PBEsol ΔSCF on r²SCAN geometries run on zinc-blende GaP in F-43m, O on P's site next to O on P's site, charge +2, atom: P with 4 Ga at 2.35 to 2.43 Å, 3.7 Å from the defect (remark: such values missed their lab check, which had only other elements; one k-point can split like atoms by about 0.3 eV) finished: core-level P 2p binding-energy shift (relative to the perfect crystal) = 0.56 eV
PBEsol ΔSCF on r²SCAN geometries run on sinoite (disilicon dinitride oxide), complex of a phosphorus dopant on a silicon site and a phosphorus dopant on a silicon site (PSi–PSi), charge 0, atom: P with 1 O at 1.61 Å and 2 N at 1.76 to 1.78 Å, part of the defect (remark: such values missed their lab check, which had only other elements) finished: core-level P 2p binding-energy shift (relative to P on Si's site at charge +1) = -3.09 eV
r²SCAN ΔSCF run on 4H-carborundum in P63mc, complex of a phosphorus dopant on a carbon site and a titanium dopant on a silicon site (PC–TiSi), 4H polytype, charge +1, on the C site with 4 Si at 1.89 Å and the Si site with 4 C at 1.88 to 1.89 Å, atom: P with 3 Si at 2.16 Å and 1 Ti at 2.39 Å, part of the defect (remark: such values missed their lab check, which had only other elements) finished: core-level P 2p binding-energy shift (relative to P on Si's site at charge +1) = -3.46 eV, initial-state part of the P 2p shift (relative to P on Si's site at charge +1) = -3.27 eV, final-state (screening) part of the P 2p shift (relative to P on Si's site at charge +1) = -0.19 eV
r²SCAN ΔSCF run on indium(III) phosphide, complex of a beryllium dopant on an indium site and the phosphorus vacancy (BeIn–VP), charge 0, atom: P with 1 Be at 2.14 Å and 3 In at 2.57 to 2.58 Å, 2.1 Å from the defect (remark: such values missed their lab check, which had only other elements; one k-point can split like atoms by about 0.3 eV) finished: core-level P 2p binding-energy shift (relative to the perfect crystal) = -0.09 eV, initial-state part of the P 2p shift (relative to the perfect crystal) = -0.17 eV, final-state (screening) part of the P 2p shift (relative to the perfect crystal) = 0.08 eV